{"compound": "hexagonal SrMg₅(303̄1) slab", "space_group": "P6/mmm", "method": "r²SCAN", "WF [eV]": 3.30}
{"compound": "La3Co4Si4", "space_group": "Immm", "system": "(107) surface", "method": "r²SCAN", "surface formation energy [J m-2]": 1.24}